1. orthorhombic LuHBr2 [Immm]: r2SCAN+rVV10 D_calc 5.35 g/cc, E_hull (compound itself excluded from the hull) 171 meV per atom, energy of cohesion 3.97 eV/atom
2. orthorhombic BiSr3O3Cl3 [Pnma]: r2SCAN+rVV10 D_calc 4.77 g/cc, E_hull (compound itself excluded from the hull) -35 meV per atom, energy of cohesion 4.78 eV/atom
3. orthorhombic BeSm2SrO5 [P222_1]: HSE06 D_calc 7.16 g/cc, E_hull (compound itself excluded from the hull) 35 meV per atom
4. tetragonal Hf2Ca2Si2C [I4/mmm]: r²SCAN mean atomic volume 21.2 Å^3/atom
5. cubic SnSe [Pm-3m]: HSE06 calculated E_gap 0.00 eV [lab value: SnSe (B29, Pnma): band gap = 0.88 eV]
6. rhombohedral Hf2MnSrO6 [R3]: r2SCAN+U E_form -3.38 eV/atom
7. orthorhombic RhEuAs [Pnma]: r²SCAN maximum atomic magnetic moment μ_max 6.68 μ_B, saturation magnetic polarisation Js 0.00 T, absolute spin polarisation at the Fermi level 0.0 %, energy by which FM order is favored over the best competing order -8 meV per magnetic atom
8. monoclinic Cu3I2Cl [Cc]: HSE06+D3 mean atomic volume 23.9 Å^3/atom